Crystal, Space group, Case, Theory, Result
monoclinic VSnF4, "P21/c, #14", -, r2SCAN+U+rVV10, density 4.78 g/cm3; energy relative to competing phases 28 meV/atom
tetragonal Ga2LiAsSe2, "I-4m2, #119", "light: 520, lifetime: 1, gap: G0W0, bands: semilocal", "G0W0 from r2SCAN, with r2SCAN's spin-orbit correction", calculated band-gap energy (E_g) in the PV cell 2.06 eV
cubic Ru3Mn(221) surface, "Pm-3m, #221", -, r²SCAN, γ_surf 2.51 J/m2
orthorhombic PdCo9, "Amm2, #38", -, r²SCAN, net magnetic moment μ 1.65 μ_B/atom
tetragonal PdNiGe, "P4/nmm, #129", -, r²SCAN, energy to precipitate solid elemental nickel 0.47 eV per Ni atom
tetragonal HZO, "P-4m2, #115", -, HSE06, calculated minimum direct energy gap 6.06 eV; calculated SOC-corrected band gap 5.97 eV; density 8.32 g/cm3; energy relative to competing phases 42 meV/atom
trigonal cobalt monocarbide, "P3m1, #156", -, r2SCAN+rVV10, V/N 9.4 Å³ per atom
monoclinic TiGeRuO6, "Pc, #7", -, r²SCAN, calculated minimum direct energy gap 0.21 eV
hexagonal ScCaCCl, "P63mc, #186", -, r²SCAN, formation energy per atom -1.23 eV/atom
trigonal Ir3Si2, "P-3m1, #164", -, r²SCAN, formation energy per atom -0.68 eV/atom
orthorhombic MoHf2, "Cmcm, #63", -, r²SCAN, V/N 19.7 Å³ per atom
trigonal IrBi2Se5, "P-3, #147", spin-restricted, r2SCAN+rVV10, formation energy per atom -0.33 eV/atom